With HSE06, we obtain for Ba6Sr2MgCa3 (Imm2, #44) (-0.75% [100] uniaxial strain) a theoretical energy band gap of 0.0 eV.
With HSE06, we obtain for Ga5AlP4As2 (P3m1, #156) (uniaxial strain ∥ [11-20]: +2%, transverse dimensions constant) a theoretical energy band gap of 1.1 eV.
With vdW-DF3-opt1, we obtain for Mo2Si3C5 (R3m, #160) (-1% [0001] uniaxial strain) a theoretical energy band gap of 0.0 eV.
With r²SCAN, we obtain for Hf5VPd4 (Cmmm, #65) a theoretical energy band gap of 0.0 eV.
With HISS, we obtain for SrCa2LaIr (P4/mmm, #123) a theoretical energy band gap of 0.0 eV.
With PBEsol+D3(BJ), we obtain for MgAg2SnS4 (I-4) a theoretical energy band gap of 0.7 eV.
Calculations on ordered SiSbTe0.5Se2.5 (P1, #1) (external pressure of 2 GPa) with HSE06+D3(BJ) yield a theoretical energy band gap of 0.7 eV.
With Hartree-Fock, we obtain for AgIn2PS2 (I-4m2, #119) a theoretical energy band gap of 7.3 eV.
With HSE06, we obtain for ordered Mg0.5Zn0.5S0.75Te0.25 (R3m, #160) a theoretical energy band gap of 1.2 eV.
Calculations on ordered Ga0.5Al0.5As (P3m1, #156) (ε_biax = +1.5% in the (0001) plane) with r²SCAN yield a theoretical energy band gap of 1.0 eV.
Calculations on SnHfSiGeO7 (P1, #1) with HSE06 yield a theoretical energy band gap of 4.1 eV.
Calculations on V8Rh (I4/mmm, #139) (uniaxial strain ∥ [001]: +2.4%, transverse dimensions constant) with HSEsol yield a theoretical energy band gap of 0.0 eV.